Formula; Symmetry; Case; Functional; Remark; Result
InGaScAlO6; Cm, no. 8; ε_[010] = -1.5%, uniaxial; DFT (PBE); -; "strain energy Es 2.098 meV per atom; σ (uniaxial, tension positive) -3.828 GPa"
MgZn3O4; P3m1; -1.6% biaxial strain in the (0001) plane; PET-OMat-S (machine-learned potential); -; "strain energy Es 4.021 meV per atom; avg. in-plane stress (+ = tension) -3.359 GPa"
germanium disulfide (GeS2); -; 2D slab; DFT (PBEsol); -; "unit-cell parameter a 3.463 Å; average nearest-neighbour interatomic distance 2.243 Å; z_max − z_min of the atomic positions 2.850 Å"
GeBi2Te4; -; 2D slab; DFT-LDA; -; calculated energy band gap 0.93 eV
BeZn2; Amm2, no. 38; +0.5% (100) biaxial strain; DFT (PBE); -; volume per atom 12.7 Å3/atom
Mn2GaAlIn2; P4mm, no. 99; -; MACE-MPA-0 (machine-learned potential); not the ground state; E_f 0.02 eV/atom
VNb2TaO8; Cmm2, no. 35; (001) in-plane biaxial strain of -1.5%, no out-of-plane cell relaxation; DFT (PBEsol); -; "D(E) averaged from about 0.4 eV below to about 0.4 eV above EF 0.473 states/eV per atom; spin polarization near EF 27.43 %; highest spin magnetic moment among all atomic sites 1.886 μB; strain energy Es 9.187 meV per atom; avg. in-plane stress (+ = tension) -8.416 GPa"
SnGe3Br8; P-6m2, no. 187; -; DFT (PBE); -; electron band mass 1.11 m0
Ba2SrTi3O9; P4mm; -1.5% biaxial strain in the (100) plane; DFT (PBEsol); -; volume per atom 12.2 Å3/atom
InGaAlP3; Cm, no. 8; (100) in-plane biaxial strain of +1.5%, no out-of-plane cell relaxation; DFT (PBE); -; electron band mass 0.11 m0
TiS3; P21/m; +1.5% biaxial strain in the (001) plane; PBE+D3(BJ); -; "longest center-to-vertex distance in the Ti coordination polyhedron 2.641 Å; (001) out-of-plane strain -0.640 %"
Mo2S3Se; P3m1, no. 156; -; GW (G0W0 from PBE); -; calculated Eg^dir 1.697 eV
HgTe; P3221; -1% biaxial strain in the (0001) plane; DFT (PBE); -; lowest q = 0 optical phonon frequency ν_opt (minus sign if imaginary) 16.88 1/cm
FeCo2NiB4; Pm, no. 6; -; DFT (PBEsol); -; volume per atom 7.6 Å3/atom
Pt2Si3; P63/mmc, no. 194; -; DFT (PBE); -; volume per atom 16.3 Å3/atom
YCoAl4; Cmcm; -; DFT (PBE); -; magnetic moment per atom 0.00 μB per atom